{"compound": "stannite Cu₂HgSnSe₄", "space_group": "I-42m", "system": "Cl_Se, 1 in every 16 substituted", "method": "r²SCAN", "net spin moment of the cell [μB]": 0.994, "largest spin moment on one atom [μB]": 0.146}